Relaxed structures from a DFT study of an O vacancy near the interface of amorphous La2O3 on amorphous HfO2

They can include metastable forms and reference structures, such as a clean host or a free molecule. Learned potentials proposed many of the starting structures, and made any amorphous part.

A periodic cell (Hf40La36O133, charge +1, net moment 1 μB), relaxed in HSE06:
209
Lattice="11 0 0 0 11 0 0 0 24.8596" pbc="T T T"
La 2.001 9.148 0.082
O 4.471 6.162 0.277
Hf 9.623 7.091 0.312
O 8.337 2.128 0.45
La 1.098 4.724 0.497
O 0.525 7.44 0.814
La 7.646 10.504 0.948
O 0.732 10.768 0.882
La 4.458 1.87 1.118
O 0.324 2.906 1.544
La 7.5 4.37 1.515
O 8.819 8.468 1.46
O 9.52 5.514 1.599
O 5.917 8.561 1.599
O 2.91 8.516 2.032
O 6.06 0.524 2.294
O 4.269 3.687 2.451
La 4.053 5.934 2.826
La 0.811 0.711 2.984
O 1.534 5.599 2.968
O 3.297 0.797 3.114
O 6.41 5.762 3.084
La 0.825 7.851 3.24
La 4.574 9.73 3.235
O 9.517 0.147 3.435
La 7.732 7.701 3.463
O 8.123 3.487 3.566
La 10.585 4.131 3.638
La 7.589 1.226 4.03
O 9.818 7.755 4.423
O 1.146 9.899 4.423
O 1.051 2.518 4.516
La 3.528 2.709 4.545
O 6.625 9.379 4.536
O 4.186 4.967 5.031
O 3.92 8.158 4.989
O 5.813 2.279 5.307
La 6.542 4.536 5.251
La 9.916 10.023 5.658
O 10.189 4.346 5.843
O 7.357 6.63 5.817
O 8.466 0.814 6.171
La 2.683 10.396 6.207
La 2.735 6.419 6.515
O 0.733 7.532 6.536
La 5.75 8.264 6.539
La 9.655 6.496 6.617
O 2.898 1.886 6.731
La 0.601 2.614 6.898
O 5.084 10.447 7.124
O 0.624 10.79 7.117
La 6.6 1.212 7.422
O 9.178 8.78 7.636
O 1.772 4.501 7.684
O 3.091 8.646 7.804
O 6.496 3.473 8.034
O 4.409 5.774 7.983
La 3.943 3.447 8.329
La 0.654 8.818 8.527
O 9.645 5.919 8.9
O 5.944 8.158 9.092
O 0.505 2.332 9.299
La 4.367 9.954 9.367
O 7.459 0.247 9.507
O 4.473 1.333 9.594
La 7.729 4.806 9.586
La 8.083 8.981 9.662
La 0.589 4.889 9.901
La 4.005 6.619 10.033
O 1.73 7.063 9.995
O 2.113 10.291 9.987
La 9.706 1.021 10.206
O 2.873 3.978 10.403
O 10.267 9.641 10.352
O 9.154 3.384 10.567
La 2.128 1.406 10.71
O 5.873 4.113 11.13
La 6.105 1.804 11.311
O 3.926 8.58 11.564
La 1.326 8.842 11.749
O 7.838 5.943 11.763
O 8.329 1.206 12.131
O 0.077 1.366 12.21
O 7.66 9.552 12.315
O 3.829 1.671 12.378
O 0.904 4.681 12.408
O 4.396 5.904 12.356
O 10.774 7.154 12.369
La 3.112 3.928 12.778
Hf 6.344 5.159 12.83
La 9.591 3.261 12.88
La 8.652 7.683 13.104
O 2.015 10.73 13.211
Hf 4.221 7.718 13.34
O 7.176 3.329 13.353
O 6.004 0.784 13.595
O 2.216 7.492 13.562
Hf 8.021 10.991 13.616
O 6.215 7.208 13.678
Hf 0.718 6.187 13.802
Hf 3.843 0.391 14.001
Hf 0.388 0.592 14.117
O 9.844 9.905 14.133
O 4.383 9.459 14.428
O 9.557 1.529 14.533
O 5.192 4.385 14.483
O 1.31 2.291 14.616
O 10.567 4.588 14.721
O 2.358 5.041 14.875
O 7.878 5.864 14.854
Hf 6.261 2.475 14.956
O 10.295 7.264 15.034
O 4.172 2.004 15.081
O 4.434 7.079 15.478
O 7.633 8.978 15.452
O 7.465 0.777 15.664
Hf 6.529 7.14 15.748
O 2.694 10.896 15.912
Hf 1.097 3.72 15.961
O 8.034 3.306 16.057
Hf 4.087 4.914 16.11
Hf 9.39 5.501 16.145
Hf 9.704 8.963 16.068
O 10.961 0.044 16.194
Hf 3.929 9.135 16.42
O 5.099 0.032 16.49
Hf 9.255 1.473 16.642
O 5.437 3.03 16.875
O 2.882 3.45 16.863
O 0.387 5.671 16.895
Hf 6.814 10.273 17.027
O 8.699 7.238 17.07
Hf 3.755 1.556 17.172
O 10.674 2.902 17.174
O 5.902 5.588 17.19
O 2.211 8.413 17.203
O 5.733 8.467 17.224
O 8.809 10.474 17.443
O 3.32 6.069 17.629
Hf 1.426 10.382 17.56
O 10.827 8.971 17.748
Hf 7.101 3.67 17.857
O 8.731 4.913 18.02
O 1.837 1.404 18.067
O 7.922 1.853 18.226
Hf 1.408 6.644 18.291
O 3.471 10.367 18.275
Hf 4.828 6.266 18.94
O 1.41 4.535 19.028
O 6.221 10.343 18.976
O 10.108 1.083 19.218
O 4.617 1.752 19.163
Hf 0.562 2.657 19.18
Hf 8.868 6.543 19.173
O 8.462 8.526 19.269
Hf 9.817 10.045 19.335
O 6.826 6.561 19.578
O 0.891 10.324 19.571
O 10.838 6.968 19.656
O 4.405 4.573 19.794
O 7.025 3.464 19.867
Hf 4.463 10.871 19.942
O 2.649 6.696 20.062
O 4.76 7.942 20.093
Hf 6.653 8.656 20.132
O 9.934 3.358 20.337
Hf 8.449 1.903 20.374
Hf 5.265 2.922 20.809
Hf 2.447 4.709 20.804
O 8.424 10.771 20.798
O 1.698 2.65 20.871
O 3.1 9.755 21.132
O 9.069 5.91 21.271
O 10.3 9.147 21.265
O 5.716 9.998 21.394
Hf 1.163 10.001 21.481
O 0.713 5.253 21.592
O 4.158 1.106 21.685
O 6.729 1.81 21.697
Hf 3.504 7.77 21.739
O 7.417 7.94 21.833
Hf 10.776 7.028 21.916
O 3.701 3.521 22.053
O 5.951 4.597 22.166
Hf 10.164 4.018 22.306
O 9.185 2.147 22.44
O 1.51 8.163 22.403
O 3.258 5.945 22.501
Hf 7.39 5.937 22.506
Hf 8.512 9.565 22.532
O 1.086 0.476 22.715
Hf 2.48 2.044 22.847
Hf 4.998 10.716 23.129
O 8.355 4.328 23.323
O 9.618 8.05 23.34
O 0.661 3.127 23.428
Hf 7.384 2.448 23.583
O 4.156 8.755 23.579
Hf 4.487 4.72 23.673
O 10.551 5.735 23.667
O 6.696 9.424 23.86
O 9.032 10.758 23.94
O 3.377 0.555 24.126
O 6.097 0.924 24.242
O 3.082 3.403 24.454
O 7.395 6.587 24.466
La 10.539 1.383 24.591
O 5.942 3.578 24.636
Hf 5.711 7.763 24.686

A periodic cell (Hf40La36O133), relaxed in HSE06:
209
Lattice="11 0 0 0 11 0 0 0 24.8596" pbc="T T T"
La 2.001 9.167 0.111
La 1.205 4.66 0.318
O 4.4 6.175 0.298
O 8.3 2.156 0.377
Hf 9.687 7.127 0.361
O 0.599 7.4 0.871
La 7.599 10.523 0.908
O 0.74 10.829 0.878
La 4.401 1.936 1.099
O 0.324 3.002 1.502
La 7.622 4.361 1.475
O 8.876 8.525 1.468
O 5.925 8.567 1.591
O 9.538 5.625 1.72
O 2.911 8.565 2.062
O 6.044 0.589 2.271
O 3.794 3.767 2.38
La 4.043 5.964 2.837
La 0.799 0.779 2.976
O 6.394 5.705 3.048
O 3.288 0.822 3.128
La 4.588 9.77 3.227
La 0.812 7.953 3.324
La 7.715 7.697 3.422
O 9.543 0.19 3.455
O 8.179 3.488 3.547
La 10.65 4.258 3.686
O 1.599 5.859 3.707
La 7.607 1.256 4
O 1.03 2.576 4.526
La 3.506 2.743 4.538
O 9.755 7.854 4.468
O 6.604 9.365 4.512
O 1.124 9.997 4.465
O 4.287 4.942 5.022
O 3.877 8.227 5.023
La 6.597 4.53 5.246
O 5.811 2.276 5.259
La 9.896 10.069 5.675
O 7.337 6.651 5.809
O 10.1 4.371 5.86
O 8.444 0.859 6.174
La 2.673 10.431 6.221
La 2.629 6.389 6.335
O 0.697 7.612 6.535
La 5.701 8.245 6.535
La 9.62 6.553 6.618
O 2.873 1.929 6.736
La 0.557 2.627 6.897
O 5.079 10.462 7.122
O 0.599 10.849 7.156
La 6.569 1.235 7.397
O 1.714 4.53 7.647
O 9.144 8.81 7.655
O 3.055 8.717 7.844
O 4.321 5.843 7.896
O 6.464 3.519 7.988
La 3.923 3.505 8.28
La 0.65 8.851 8.53
O 9.618 5.941 8.904
O 5.917 8.161 9.091
O 0.491 2.373 9.304
La 4.352 9.981 9.364
O 7.43 0.271 9.509
O 4.451 1.369 9.577
La 7.719 4.803 9.575
La 8.055 8.994 9.664
La 0.574 4.922 9.883
La 3.959 6.657 9.96
O 1.689 7.095 10.006
O 2.092 10.328 10.016
La 9.705 1.018 10.195
O 2.876 4.05 10.359
O 10.243 9.646 10.368
O 9.116 3.364 10.556
La 2.127 1.442 10.688
O 5.879 4.093 11.122
La 6.109 1.792 11.298
O 3.914 8.596 11.552
O 7.856 5.918 11.766
La 1.31 8.851 11.753
O 8.334 1.187 12.127
O 0.075 1.361 12.2
O 4.412 5.911 12.311
O 7.642 9.533 12.318
O 3.821 1.678 12.373
O 0.905 4.669 12.392
O 10.771 7.14 12.369
La 3.128 3.954 12.736
Hf 6.347 5.146 12.814
La 9.587 3.25 12.873
La 8.653 7.671 13.109
O 2.01 10.715 13.222
O 7.183 3.316 13.35
Hf 4.228 7.712 13.312
O 2.226 7.471 13.542
O 6.003 0.774 13.582
Hf 8.02 10.974 13.612
O 6.22 7.187 13.666
Hf 0.723 6.172 13.794
Hf 3.838 0.383 13.989
Hf 0.379 0.581 14.11
O 9.839 9.889 14.119
O 4.388 9.45 14.412
O 9.558 1.521 14.533
O 5.193 4.369 14.462
O 1.315 2.267 14.61
O 10.57 4.578 14.713
O 2.368 5.016 14.857
O 7.893 5.856 14.864
Hf 6.271 2.456 14.953
O 10.312 7.255 15.032
O 4.186 1.978 15.086
O 4.434 7.06 15.457
O 7.645 8.943 15.453
O 7.471 0.744 15.655
Hf 6.52 7.116 15.738
Hf 1.103 3.7 15.947
O 2.708 10.875 15.914
O 8.028 3.273 16.058
Hf 4.097 4.882 16.104
Hf 9.717 8.951 16.073
O 10.967 0.007 16.181
Hf 9.412 5.506 16.154
Hf 3.932 9.111 16.406
O 5.111 0.008 16.504
Hf 9.256 1.448 16.652
O 5.435 3.027 16.869
O 2.884 3.422 16.853
O 0.41 5.65 16.886
Hf 6.821 10.238 17.033
O 8.743 7.229 17.09
Hf 3.762 1.526 17.171
O 10.682 2.881 17.161
O 5.911 5.573 17.18
O 2.216 8.381 17.188
O 5.733 8.442 17.203
O 8.815 10.441 17.443
O 3.335 6.034 17.618
Hf 1.436 10.353 17.562
O 10.841 8.958 17.752
Hf 7.104 3.657 17.853
O 8.738 4.896 18.02
O 1.847 1.373 18.058
O 7.91 1.823 18.211
Hf 1.43 6.604 18.3
O 3.476 10.317 18.271
Hf 4.826 6.25 18.95
O 1.421 4.509 19.015
O 6.247 10.287 18.987
O 4.628 1.689 19.144
O 10.113 1.052 19.168
Hf 0.573 2.632 19.171
Hf 8.884 6.511 19.204
O 8.482 8.493 19.288
Hf 9.841 10.012 19.343
O 6.832 6.529 19.591
O 0.915 10.301 19.581
O 10.858 6.942 19.653
O 4.452 4.549 19.813
O 7.036 3.423 19.86
Hf 4.476 10.799 19.938
O 2.709 6.643 20.053
O 4.766 7.942 20.07
Hf 6.673 8.606 20.168
O 9.948 3.315 20.323
Hf 8.45 1.865 20.362
O 1.729 2.62 20.846
Hf 5.273 2.853 20.792
Hf 2.455 4.679 20.808
O 8.475 10.753 20.811
O 3.138 9.689 21.145
O 9.077 5.866 21.3
O 10.335 9.112 21.267
O 5.728 9.949 21.406
Hf 1.211 9.954 21.489
O 0.694 5.218 21.553
O 4.146 1.065 21.662
O 6.721 1.706 21.655
Hf 3.599 7.7 21.804
O 7.507 7.917 21.847
Hf 10.815 7.016 21.94
O 3.743 3.505 22.031
Hf 10.124 4.041 22.285
O 6.122 4.299 22.289
O 9.107 2.199 22.419
O 1.543 8.125 22.428
O 3.14 5.879 22.522
Hf 8.557 9.549 22.546
Hf 7.367 5.942 22.583
O 1.096 0.452 22.698
Hf 2.5 2.017 22.819
Hf 5.013 10.712 23.128
O 0.645 3.12 23.381
O 9.688 8.058 23.373
Hf 7.285 2.555 23.517
O 8.413 4.382 23.455
Hf 4.549 4.779 23.614
O 4.14 8.78 23.614
O 10.621 5.742 23.679
O 6.692 9.438 23.848
O 9.077 10.723 23.966
O 3.387 0.559 24.128
O 6.073 0.981 24.209
O 3.073 3.373 24.382
O 7.437 6.629 24.504
La 10.494 1.412 24.573
Hf 5.676 7.725 24.66
O 5.892 3.627 24.77

A periodic cell (Hf40La36O133, charge -1, net moment 1 μB), relaxed in HSE06:
209
Lattice="11 0 0 0 11 0 0 0 24.8596" pbc="T T T"
La 1.992 9.157 0.071
La 1.199 4.671 0.267
O 4.421 6.146 0.328
Hf 9.661 7.12 0.335
O 8.286 2.156 0.357
O 0.579 7.393 0.842
La 7.588 10.524 0.88
O 0.734 10.823 0.87
La 4.404 1.921 1.083
O 0.319 3.012 1.491
La 7.608 4.343 1.45
O 8.87 8.524 1.455
O 5.93 8.553 1.604
O 9.504 5.636 1.718
O 2.9 8.562 2.042
O 6.041 0.575 2.269
O 3.846 3.738 2.401
La 4.038 5.948 2.83
La 0.81 0.768 2.965
O 6.399 5.7 3.051
O 3.29 0.801 3.155
La 4.586 9.751 3.215
La 0.801 7.942 3.279
La 7.724 7.691 3.405
O 9.557 0.193 3.467
O 8.168 3.467 3.528
O 1.591 5.846 3.647
La 10.654 4.243 3.657
La 7.604 1.234 4.001
O 1.041 2.57 4.519
La 3.519 2.732 4.544
O 9.762 7.846 4.463
O 6.621 9.367 4.511
O 1.126 9.975 4.453
O 4.286 4.943 5.028
O 3.9 8.219 5.021
La 6.607 4.531 5.208
O 5.828 2.279 5.275
La 9.906 10.056 5.668
O 10.101 4.36 5.841
O 7.344 6.641 5.806
O 8.45 0.846 6.175
La 2.678 10.427 6.207
La 2.653 6.394 6.363
La 5.729 8.256 6.526
La 9.631 6.536 6.617
O 0.703 7.585 6.552
O 2.878 1.919 6.74
La 0.567 2.627 6.894
O 5.089 10.461 7.126
O 0.611 10.831 7.145
La 6.585 1.232 7.411
O 1.718 4.519 7.649
O 9.147 8.798 7.656
O 3.051 8.716 7.825
O 4.318 5.823 7.929
O 6.465 3.488 8.058
La 3.924 3.488 8.303
La 0.656 8.844 8.535
O 9.635 5.925 8.901
O 5.927 8.162 9.088
O 0.51 2.357 9.308
La 4.35 9.965 9.362
O 7.458 0.274 9.513
O 4.453 1.348 9.596
La 7.731 4.806 9.603
La 8.063 8.999 9.671
La 0.579 4.903 9.908
La 3.969 6.628 10.002
O 1.705 7.087 10.015
O 2.1 10.318 10.023
La 9.718 1.026 10.22
O 2.887 4.038 10.383
O 10.252 9.651 10.367
O 9.172 3.399 10.583
La 2.142 1.431 10.722
O 5.898 4.098 11.154
La 6.109 1.801 11.316
O 3.924 8.575 11.561
O 7.828 5.968 11.749
La 1.321 8.851 11.767
O 8.34 1.208 12.143
O 0.085 1.369 12.216
O 4.418 5.903 12.346
O 7.662 9.56 12.317
O 3.841 1.687 12.385
O 0.924 4.678 12.415
O 10.78 7.142 12.376
La 3.136 3.946 12.802
La 9.608 3.252 12.905
Hf 6.363 5.165 12.851
La 8.658 7.688 13.109
O 2.031 10.743 13.202
Hf 4.234 7.71 13.338
O 7.194 3.329 13.369
O 6.014 0.782 13.599
O 2.226 7.489 13.563
Hf 8.037 10.988 13.632
O 6.224 7.207 13.69
Hf 0.727 6.184 13.817
Hf 3.858 0.392 14.013
Hf 0.408 0.59 14.135
O 9.877 9.902 14.109
O 4.386 9.452 14.415
O 5.203 4.395 14.498
O 9.578 1.523 14.55
O 1.322 2.3 14.614
O 10.579 4.586 14.723
O 7.904 5.855 14.819
O 2.375 5.046 14.889
Hf 6.269 2.48 14.969
O 10.308 7.26 15.034
O 4.182 2.012 15.078
O 7.67 8.998 15.408
O 4.446 7.07 15.487
O 7.482 0.801 15.664
Hf 6.555 7.127 15.771
O 2.692 10.885 15.888
Hf 1.124 3.727 15.968
O 8.051 3.342 16.074
Hf 9.71 8.959 16.058
O 10.973 0.021 16.186
Hf 4.13 4.92 16.172
Hf 9.384 5.476 16.153
Hf 3.939 9.108 16.41
O 5.101 0.036 16.461
Hf 9.272 1.468 16.683
O 5.443 3.025 16.883
O 2.899 3.439 16.873
O 0.391 5.665 16.89
O 8.661 7.218 17.04
Hf 6.821 10.288 17.021
Hf 3.761 1.531 17.183
O 10.688 2.91 17.164
O 5.942 5.579 17.192
O 2.206 8.386 17.168
O 5.774 8.505 17.153
O 8.818 10.452 17.428
Hf 1.434 10.353 17.552
O 3.346 6.063 17.672
O 10.831 8.954 17.74
Hf 7.088 3.706 17.868
O 1.84 1.379 18.049
O 8.752 4.91 18.052
O 7.903 1.85 18.208
O 3.471 10.33 18.23
Hf 1.431 6.602 18.298
O 1.408 4.518 19.023
O 6.276 10.337 18.971
O 10.118 1.049 19.105
O 4.616 1.629 19.136
Hf 4.768 6.274 19.133
Hf 0.575 2.64 19.169
Hf 8.87 6.524 19.22
O 8.474 8.506 19.252
Hf 9.849 10.013 19.332
O 6.801 6.553 19.612
O 10.842 6.949 19.647
O 0.931 10.283 19.577
O 4.363 4.425 19.744
O 7.006 3.432 19.861
O 4.703 8.195 19.865
Hf 4.464 10.72 19.933
O 2.696 6.648 20.076
Hf 6.661 8.626 20.128
Hf 8.427 1.861 20.342
O 9.936 3.292 20.313
O 1.722 2.614 20.846
Hf 5.226 2.819 20.762
Hf 2.453 4.676 20.832
O 8.491 10.767 20.791
O 10.323 9.108 21.249
O 3.164 9.674 21.228
O 9.049 5.855 21.276
O 5.776 9.958 21.412
O 0.659 5.209 21.534
Hf 1.225 9.92 21.489
O 4.134 1.044 21.648
O 6.718 1.701 21.632
Hf 3.678 7.613 21.787
O 7.501 7.92 21.815
Hf 10.812 7.017 21.932
O 3.728 3.49 22.041
Hf 10.094 4.04 22.269
O 6.092 4.265 22.294
O 9.093 2.194 22.414
O 1.51 8.104 22.428
Hf 7.309 5.944 22.529
Hf 8.543 9.547 22.522
O 3.05 5.859 22.623
O 1.085 0.427 22.692
Hf 2.488 1.992 22.812
Hf 4.993 10.677 23.117
O 0.629 3.113 23.363
O 8.375 4.386 23.417
O 9.672 8.059 23.359
Hf 7.259 2.555 23.483
Hf 4.526 4.765 23.608
O 4.152 8.759 23.644
O 10.592 5.731 23.671
O 6.694 9.42 23.85
O 9.071 10.717 23.948
O 3.371 0.539 24.125
O 6.056 0.963 24.188
O 3.056 3.345 24.39
O 7.425 6.619 24.465
La 10.479 1.41 24.558
Hf 5.669 7.71 24.668
O 5.872 3.603 24.773

A periodic cell (Hf40La36O133, charge -2), relaxed in HSE06:
209
Lattice="11 0 0 0 11 0 0 0 24.8596" pbc="T T T"
La 1.987 9.182 0.06
La 1.244 4.707 0.184
Hf 9.649 7.135 0.329
O 8.266 2.146 0.35
O 4.428 6.125 0.373
O 0.571 7.408 0.833
La 7.581 10.54 0.853
O 0.719 10.848 0.867
La 4.405 1.927 1.061
La 7.607 4.344 1.421
O 8.876 8.558 1.443
O 0.316 3.06 1.469
O 5.933 8.536 1.633
O 9.458 5.695 1.755
O 2.892 8.588 2.04
O 6.04 0.572 2.263
O 3.87 3.726 2.414
La 4.045 5.941 2.829
La 0.822 0.777 2.962
O 6.408 5.696 3.051
O 3.292 0.795 3.173
La 4.594 9.752 3.214
La 0.803 7.95 3.263
La 7.739 7.687 3.382
O 9.578 0.211 3.484
O 8.17 3.458 3.504
La 10.668 4.253 3.619
O 1.601 5.861 3.653
La 7.611 1.231 3.994
O 1.128 9.978 4.449
O 1.055 2.583 4.51
La 3.535 2.729 4.547
O 9.769 7.859 4.462
O 6.642 9.367 4.514
O 4.298 4.943 5.037
O 3.916 8.223 5.026
La 6.627 4.532 5.179
O 5.845 2.279 5.279
La 9.911 10.056 5.665
O 10.1 4.361 5.815
O 7.355 6.635 5.803
O 8.455 0.848 6.175
La 2.682 10.43 6.2
La 2.666 6.398 6.367
La 5.754 8.265 6.516
La 9.642 6.529 6.611
O 0.71 7.58 6.556
O 2.881 1.917 6.741
La 0.569 2.64 6.882
O 5.095 10.463 7.124
O 0.617 10.824 7.142
La 6.594 1.231 7.414
O 1.72 4.518 7.643
O 9.148 8.792 7.659
O 3.046 8.723 7.82
O 4.316 5.814 7.946
O 6.467 3.472 8.09
La 3.928 3.483 8.309
La 0.66 8.843 8.535
O 9.648 5.907 8.891
O 5.933 8.168 9.08
O 0.513 2.355 9.303
La 4.348 9.957 9.358
O 7.474 0.278 9.515
O 4.457 1.337 9.6
La 7.739 4.806 9.613
La 8.064 9.001 9.678
La 0.583 4.893 9.923
La 3.972 6.614 10.021
O 1.712 7.084 10.017
O 2.101 10.316 10.027
La 9.728 1.031 10.236
O 2.891 4.023 10.388
O 10.256 9.651 10.368
O 9.198 3.417 10.605
La 2.154 1.435 10.727
O 5.908 4.093 11.163
La 6.117 1.799 11.324
O 3.93 8.567 11.563
O 7.792 6.01 11.716
La 1.319 8.855 11.773
O 8.348 1.211 12.153
O 0.1 1.372 12.222
O 7.673 9.568 12.312
O 3.853 1.679 12.387
O 0.939 4.676 12.424
O 4.415 5.894 12.356
O 10.785 7.131 12.369
La 3.144 3.929 12.847
La 9.622 3.245 12.931
Hf 6.368 5.171 12.861
La 8.666 7.691 13.1
O 2.045 10.748 13.197
Hf 4.233 7.705 13.344
O 7.201 3.334 13.373
O 6.023 0.778 13.603
O 2.223 7.502 13.566
Hf 8.052 10.984 13.646
O 6.221 7.209 13.693
Hf 0.734 6.185 13.823
Hf 3.872 0.382 14.021
Hf 0.431 0.593 14.148
O 9.913 9.904 14.087
O 4.389 9.442 14.419
O 5.186 4.386 14.492
O 9.59 1.51 14.557
O 1.322 2.319 14.62
O 10.589 4.589 14.725
O 7.938 5.861 14.758
O 2.378 5.069 14.902
Hf 6.265 2.484 14.969
O 10.32 7.268 15.032
O 4.179 2.012 15.069
O 7.7 9.04 15.37
O 4.441 7.066 15.496
O 7.487 0.819 15.666
Hf 6.58 7.121 15.769
O 2.687 10.883 15.882
Hf 1.137 3.747 15.989
Hf 9.72 8.971 16.043
O 8.074 3.355 16.069
Hf 9.382 5.477 16.144
O 10.977 0.01 16.185
Hf 4.153 4.963 16.208
O 5.094 0.037 16.447
Hf 3.943 9.093 16.415
Hf 9.283 1.473 16.698
O 5.456 2.995 16.887
O 2.92 3.45 16.87
O 0.381 5.663 16.893
O 8.625 7.22 17.005
Hf 6.822 10.301 17.011
O 6.037 5.535 17.054
O 2.195 8.38 17.148
O 5.801 8.519 17.112
Hf 3.765 1.534 17.184
O 10.702 2.908 17.168
O 8.818 10.451 17.424
Hf 1.437 10.345 17.553
O 3.375 6.082 17.735
O 10.825 8.951 17.739
Hf 7.088 3.724 17.852
O 1.849 1.376 18.052
O 8.766 4.914 18.051
O 7.908 1.856 18.203
O 3.469 10.303 18.225
Hf 1.441 6.6 18.31
O 1.413 4.522 19.025
O 6.262 10.326 18.958
O 10.132 1.04 19.079
O 4.614 1.583 19.131
Hf 0.59 2.646 19.18
Hf 8.851 6.517 19.226
O 8.457 8.5 19.248
Hf 4.723 6.251 19.33
Hf 9.849 10.005 19.328
O 6.758 6.543 19.595
O 10.799 6.944 19.638
O 0.942 10.266 19.581
O 4.309 4.326 19.66
O 6.988 3.436 19.841
O 4.671 8.233 19.88
Hf 4.446 10.683 19.943
O 2.564 6.709 20.122
Hf 6.636 8.619 20.113
Hf 8.417 1.86 20.325
O 9.936 3.28 20.306
Hf 5.205 2.803 20.738
O 8.496 10.776 20.774
O 1.735 2.615 20.853
Hf 2.465 4.71 20.854
O 10.309 9.11 21.243
O 9.015 5.845 21.271
O 3.177 9.672 21.31
O 5.81 9.985 21.409
O 0.628 5.205 21.518
Hf 1.225 9.915 21.498
O 4.126 1.048 21.648
O 6.721 1.698 21.605
O 7.455 7.908 21.812
Hf 10.796 7.019 21.92
Hf 3.638 7.532 21.853
O 3.735 3.512 22.039
Hf 10.077 4.046 22.26
O 6.122 4.219 22.299
O 9.078 2.203 22.407
O 1.456 8.12 22.466
Hf 8.512 9.547 22.505
Hf 7.287 5.942 22.55
O 1.074 0.432 22.689
Hf 2.49 1.989 22.8
O 2.913 5.861 22.798
Hf 4.972 10.644 23.111
O 0.619 3.122 23.344
O 9.622 8.046 23.338
O 8.373 4.388 23.441
Hf 7.237 2.558 23.454
Hf 4.533 4.787 23.57
O 10.579 5.741 23.667
O 4.154 8.732 23.678
O 6.681 9.41 23.858
O 9.067 10.72 23.918
O 3.358 0.51 24.125
O 6.038 0.958 24.161
O 3.051 3.307 24.382
O 7.429 6.619 24.491
La 10.466 1.435 24.551
Hf 5.659 7.685 24.696
O 5.856 3.604 24.767
